We ran LAK on r2SCAN geometries on a Ga atom (with a share of the trapped electrons; neighbours O at 1.86, 1.93 and 1.94 Å; nearest metal Ga at 2.51 Å; 2.6 Å from the defect) at interstitial H (charge -1; as a hydroxyl; nearest metals Zn at 2.5 Å, Ga at 2.5 Å, Ga at 2.5 Å, Ga at 2.6 Å and Ga at 2.8 Å) in amorphous Ga-Zn mixed oxide with a molar Ga-to-Zn ratio of 5:1 (remark: such values missed their lab check; a learned potential made the glass; metals trap two of the electrons; includes a lasting rearrangement of the glass; the sign means little, as η is near 1) and found that its quadrupole coupling C_Q of ⁷¹Ga is -21.9 MHz and its field-gradient asymmetry η is 0.88. We ran HSE06 on r2SCAN geometries on a Ga atom (bonded to 4 O at 1.86 to 1.90 Å) in amorphous In-Ga-Zn oxide (In:Ga:Zn = 1:4:1) (defect-free, quenched sample 5) (remark: such values missed their lab check; a learned potential made the glass; the sign means little, as η is near 1) and found that its quadrupole coupling C_Q of ⁷¹Ga is 18.0 MHz. When a Ga atom (neighbours O at 1.83, 1.83 and 1.84 Å; H at 1.67 Å; nearest metal Ga at 2.98 Å; 1.67 Å from the defect) at an O vacancy holding one H (charge +1; as H on metal; the missing O was bonded to 3 Ga; nearest metals Ga at 1.9 Å, Ga at 2.2 Å, Ga at 2.5 Å, Ga at 3.4 Å and Ga at 3.4 Å) in amorphous In-Ga mixed oxide with a molar In-to-Ga ratio of 1:5 is calculated with DFT (r2SCAN) (remark: such values missed their lab check; a learned potential made the glass; includes a lasting rearrangement of the glass; the sign means little, as η is near 1), the quadrupole coupling C_Q of ⁷¹Ga is 12.1 MHz and the field-gradient asymmetry η is 0.90. When a Ga atom (bonded to 5 O at 1.85 to 2.07 Å) in Ga2O3 (amorphous) (pristine, quenched model 6) is calculated with HSE06 on r2SCAN geometries (remark: such values missed their lab check; a learned potential made the glass), the quadrupole coupling C_Q of ⁷¹Ga is -20.6 MHz.